LuAlGeO5 (Pbam) was studied in HSE, where its theoretical E_gap equals 5.7 eV.